Compound & Symmetry & System & Theory & Remark & ΔE$_{sub}$ [eV] \\
\hline
InAl2P3 & Cm & Sn substituting for In, 1 in 6 & DFT-r2SCAN & doubtful: it includes the strain energy of another functional's geometry & 1.49 \\
rhombohedral Sr$_{2}$NCl & R-3m & S$_\text{N}$, on 1 of 7 sublattice sites & rev-vdW-DF2 & doubtful: it includes the strain energy of another functional's geometry & -1.15 \\
orthorhombic Sb$_{2}$SSeI$_{2}$ & Pmn2$_{1}$ & Si$_\text{Sb}$ (3-fold site), on 1 of 8 sublattice sites & SevenNet-0 (machine-learned potential) & doubtful: it includes the strain energy of another functional's geometry & 0.34 \\
trigonal MoP & P3m1 & As$_\text{P}$, on 1 of 18 sublattice sites & DFT-PBE & - & 1.03 \\
AlN & - & Sc$_\text{Al}$, on 1 of 18 sublattice sites & revPBE & doubtful: it includes the strain energy of another functional's geometry & -0.07 \\
TiMoS2Se2 & P-6m2 & Sb substituting for Ti, 1 in 4 & PBE+D3(BJ) & - & 4.23 \\
simple cubic Ge & Pm-3m & Si substituting for Ge, 1 in 32 & BLYP & doubtful: it includes the strain energy of another functional's geometry & 0.69 \\
Zr3Cu4Si2 & P31m & As substituting for Si, 1 in 6 & DFT (LDA) & doubtful: it includes the strain energy of another functional's geometry & -0.35 \\
InSbTe$_{3}$ & - & Bi$_\text{Te}$ (next to 3 In and 3 Sb) in a sheet, on 1 of 12 sublattice sites & PBE+D3(BJ) & doubtful: it includes the strain energy of another functional's geometry & 0.97 \\
InGaZnO4 & R3m & F substituting for O (next to 1 Ga and 3 Zn), 1 in 16 & DFT-PBEsol & doubtful: it includes the strain energy of another functional's geometry & -0.01 \\
1T-HfS$_{2}$ & P-3m1 & Cl$_\text{S}$, on 1 of 18 sublattice sites & SCAN & doubtful: it includes the strain energy of another functional's geometry & -0.06 \\
rhombohedral TiZnLa$_{2}$O$_{6}$ & R-3 & Ba$_\text{La}$, on 1 of 6 sublattice sites & DFT-PBEsol & doubtful & 3.57 \\
monoclinic Ga2S3 & Cc & Cl substituting for S (site 3 of 3), 1 in 18 & DFT-r2SCAN & - & 0.96 \\
tetragonal Al$_{4}$GaP$_{5}$ & I-4 & Se$_\text{P}$ (next to 4 Al), on 1 of 15 sublattice sites & DFT (LDA) & - & 0.49 \\
cubic Rb$_{2}$Te & - & P$_\text{Te}$, on 1 of 8 sublattice sites & SevenNet-0 (machine-learned potential) & - & 2.90 \\
triclinic InPd$_{2}$Sr$_{2}$ & P-1 & Sn$_\text{In}$, on 1 of 6 sublattice sites & DFT-r2SCAN & - & -0.32 \\